Computed values

We ran DD-PBE0 on HSE06 geometries on a La–Sn defect pair (La_Hf–Sn_Hf) in monoclinic HfO₂ (No. 14) (charge 0, spin 1/2, about C1 symmetry, nucleus: La with 7 O at 2.23 to 2.48 Å, part of the defect, 4.45 Å from the atom with the most spin) and found that its Voronoi spin population of the atom is 0.015 electrons.